DFT results

Calculations on a C dangling bond (backed by three Si, a C adatom over a second-layer C) near the interface of SiO2 on the polar faces of 4H-SiC (model 2) (0.5 Å into the amorphous SiO2 from interface 1, the Si face, (0001), of 4H-SiC against SiO2, total charge 0, reaction: C• + H2 → C-H + H) with r2SCAN (remark: one path at one site in one model; the released atom ends up bonded, not free; the same calculation in HSE06 missed its lab check) yield a relative energy of the initial state (zero: separated neutral dangling bond and H2 gas molecule) of 0.41 eV, an E_TS relative to neutral DB + H2(g) of 0.65 eV and an E_FS − E(DB⁰) − E(H2, gas) of -2.25 eV.